ZnSr2PAs in Cmc2_1 by GAM (remark: doubtful: it includes the strain energy of another functional's geometry) => formation energy -0.51 eV per atom
Cu4ZnCdAl2Te8 in Amm2 by PET-OMat-S (machine-learned potential) => formation energy -0.30 eV per atom
BiSn6In6Cu8Sb3 in Pm by DFT (PBEsol) => formation energy 0.01 eV per atom
Rh2Al5 in P63/mmc by PET-MAD-S 1.6 (machine-learned potential) => formation energy -0.79 eV per atom
HgZn7Se2Te4S2 in P1 by DFT (PBEsol) => formation energy -0.47 eV per atom
Pt3Pd3W2 in C222 by hybrid DFT (HSE06) (remark: doubtful: it includes the strain energy of another functional's geometry) => formation energy -0.20 eV per atom
Al3Ni4Fe in Cmmm by DFT (PBEsol) (remark: not the ground state) => formation energy -0.50 eV per atom
Ru5FeTi3Si3 in Imm2 by DFT (PBEsol) => formation energy -0.88 eV per atom
Ir4FeRu4 in I4/mmm by DFT (r2SCAN) (remark: doubtful) => formation energy 0.00 eV per atom
In3GaMg2O8 in R3m by hybrid DFT (HSE06) => formation energy -2.02 eV per atom
CaCuBi in P-62m by DFT (r2SCAN) => formation energy -0.50 eV per atom
ScAuZnAl in F-43m by DFT (PBEsol) => formation energy -0.57 eV per atom
Pb2GeTe2Se in C2/c by WC (remark: doubtful: it includes the strain energy of another functional's geometry) => formation energy -0.30 eV per atom
InAlBaPo4 in I222 by DFT (PBEsol) => formation energy -0.58 eV per atom
Zn5Mg2O7 in Immm by PBEsol+D3(BJ) (remark: doubtful: it includes the strain energy of another functional's geometry) => formation energy -1.85 eV per atom
scheelite-type potassium perruthenate by DFT (PBEsol) => formation energy -1.15 eV per atom
AlMnSi in P4/nmm by MACE-MPA-0 (machine-learned potential) => formation energy -0.33 eV per atom
Cu2SrAs2 in P4/nmm by r2SCAN+SOC (remark: doubtful: it includes the strain energy of another functional's geometry) => formation energy -0.62 eV per atom
Ru3Mo in P6_3/mmc by SevenNet-l3i5 (machine-learned potential) => formation energy -0.09 eV per atom
AlB7Sb8 in Imm2 by LAK (remark: doubtful: it includes the strain energy of another functional's geometry) => formation energy 0.48 eV per atom
Ni4Ti in I4/m by WC (remark: doubtful: it includes the strain energy of another functional's geometry) => formation energy -0.32 eV per atom
GaCuV2 in P2_1/m by DFT-LDA (remark: doubtful: it includes the strain energy of another functional's geometry) => formation energy -0.10 eV per atom
Cu4Si2Se5S in Cm by DFT-LDA (remark: doubtful: it includes the strain energy of another functional's geometry) => formation energy -0.22 eV per atom
AlFeMn in I4mm by DFT (r2SCAN) (remark: doubtful: it includes the strain energy of another functional's geometry) => formation energy 0.04 eV per atom
Zn2HgMgSeS3 in Cm by SevenNet-l3i5 (machine-learned potential) => formation energy -0.76 eV per atom
Nb5Te4 in I4/m by SOGGA (remark: doubtful: it includes the strain energy of another functional's geometry) => formation energy -0.43 eV per atom
LiH3SO in C2/m by DFT-LDA (remark: doubtful: it includes the strain energy of another functional's geometry) => formation energy -0.97 eV per atom
Ti2Mo5 in R-3m by hybrid DFT (HSE06) (remark: doubtful: it includes the strain energy of another functional's geometry) => formation energy -0.10 eV per atom
Hg2Cd5MgSe8 in Cm by hybrid DFT (HSE06) => formation energy -0.73 eV per atom
GaCo4Sc5 in P4/mmm by DFT (r2SCAN) => formation energy -0.42 eV per atom
Al2VTi in P4/mmm by WC (remark: doubtful: it includes the strain energy of another functional's geometry) => formation energy -0.30 eV per atom
Sc2Pd2Ge3 in Cmcm by DFT-LDA (remark: doubtful: it includes the strain energy of another functional's geometry) => formation energy -0.80 eV per atom